DFT-PBE predicts that ZrAl3-type MnPd3 (AFM stacking of FM (001) layers) (remark: doubtful) has a density of states within about 0.4 eV of the Fermi level of 0.739 states/eV per atom.
DFT-PBEsol predicts that RhIr3O8 (P2/m) has a density of states within about 0.4 eV of the Fermi level of 0.502 states/eV per atom.
PBE+D3(BJ) predicts that MoSe8TaW2 (P-6m2, no. 187) has a density of states within about 0.4 eV of the Fermi level of 0.201 states/eV per atom.
DFT-r2SCAN predicts that monoclinic CoSb2 has a density of states within about 0.4 eV of the Fermi level of 0.230 states/eV per atom.
DFT (LDA) predicts that AgRu3S3 (P63/m, no. 176) has a density of states within about 0.4 eV of the Fermi level of 0.766 states/eV per atom.
DFT-r2SCAN gives Pt4S2SeTe5 (P3m1, no. 156) a density of states within about 0.4 eV of the Fermi level of 0.473 states/eV per atom.
DFT-PBEsol gives CuFeNiPd (Pmm2, no. 25) a density of states within about 0.4 eV of the Fermi level of 0.950 states/eV per atom, a spin polarisation near the Fermi level of -64.17 % and a largest spin moment on one atom of 3.156 μB.
DFT (LDA) predicts that Ge2Si6Ti5W3 (Pmm2, no. 25) has a density of states within about 0.4 eV of the Fermi level of 0.511 states/eV per atom.
DFT-PBE gives HfNb2N3 (P2/m) (at 5 GPa) a density of states within about 0.4 eV of the Fermi level of 0.408 states/eV per atom.
DFT-r2SCAN predicts that NiIn2S4 (Fd-3m) (-2.25% uniaxial strain along [111]) has a density of states within about 0.4 eV of the Fermi level of 0.385 states/eV per atom, a spin polarisation near the Fermi level of -71.47 % and a largest spin moment on one atom of 1.232 μB.
DFT-PBE predicts that Mo3N6Nb2Zr (P3m1, no. 156) has a density of states within about 0.4 eV of the Fermi level of 0.565 states/eV per atom.
TPSS gives Ge2O8PbW (Cmm2, no. 35) a density of states within about 0.4 eV of the Fermi level of 0.219 states/eV per atom.
DFT-PBE gives Mg2LaNi9 (R-3m) a density of states within about 0.4 eV of the Fermi level of 1.045 states/eV per atom.
DFT (LDA) gives NbSSe (P3m1, no. 156) (remark: doubtful) a density of states within about 0.4 eV of the Fermi level of 0.698 states/eV per atom.
GFN1-xTB (tight binding) gives MoS8TaW2 (P3m1, no. 156) (+1.5% axial strain in the [1-100] direction) (remark: doubtful: it relaxed to a cell whose proportions differ from the given one's by over 8%) a density of states within about 0.4 eV of the Fermi level of 0.243 states/eV per atom, an energy relative to the unstrained cell of 1.943 meV/atom and a uniaxial stress, positive in tension of 2.365 GPa.
AM05 predicts that SbSiSr (R3, no. 146) has a density of states within about 0.4 eV of the Fermi level of 0.444 states/eV per atom.
DFT-PBE gives Cd3MnO4 (Pm-3m) (-3% uniaxial strain along [001]) a density of states within about 0.4 eV of the Fermi level of 0.061 states/eV per atom and a largest spin moment on one atom of 4.540 μB.
DFT (LDA) gives Ti5V3Si8 (Cmmm) (+1% uniaxial strain along [001]) a density of states within about 0.4 eV of the Fermi level of 0.724 states/eV per atom.
TPSS gives SnSi5C4Ge2 (P3m1) (-1.5% biaxial strain in the (10-10) plane) a density of states within about 0.4 eV of the Fermi level of 0.144 states/eV per atom.
DFT-PBE gives MoNbW2 (C2/m, no. 12) (C2/m ordered phase, 67% dissimilar pairs) a density of states within about 0.4 eV of the Fermi level of 0.447 states/eV per atom.
DFT-r2SCAN gives CoNi4Si10 (I4/m, no. 87) ((001) biaxial strain, ε_∥ = +2%, ε_⊥ = 0) a density of states within about 0.4 eV of the Fermi level of 0.218 states/eV per atom and a mean in-plane stress, positive in tension of 6.882 GPa.
DFT-PBEsol gives N3TaTiW (P-62m, no. 189) a density of states within about 0.4 eV of the Fermi level of 0.150 states/eV per atom and an energy relative to the P-6 order of 3.032 meV/atom.
When CoPt (CuAuI type, P4/mmm) is measured, the ordered moment is 1.6 μB (for Co, ordered). r2SCAN+rVV10 predicts that L11 CoPt (moments aligned ferromagnetically) has a density of states within about 0.4 eV of the Fermi level of 0.890 states/eV per atom, a spin polarisation near the Fermi level of -64.21 % and a largest spin moment on one atom of 2.082 μB.
DFT-PBEsol predicts that Hf2ZrTaO8 (Pmm2) (-0.5% biaxial strain in the (001) plane) (remark: doubtful) has a density of states within about 0.4 eV of the Fermi level of 0.297 states/eV per atom.